First-principles data

ScAl7N8 (Cm, #8), bismuth-on-aluminum substitution, ordered-alloy cell, site 2a, N coordination number 4, mean interatomic distance to these N atoms 1.91 Å
functional: DD-RSH-CAM
nearest-neighbour Bi–N distance, charge state +2: 2.05 Å
magnitude of the Bi displacement from its lattice site for defect charge +2: 0.03 Å
nearest-neighbour Bi–N distance, charge state +1: 2.13 Å
magnitude of the Bi displacement from its lattice site for defect charge +1: 0.06 Å
nearest-neighbour Bi–N distance, charge state 0: 2.19 Å
magnitude of the Bi displacement from its lattice site for defect charge 0: 0.04 Å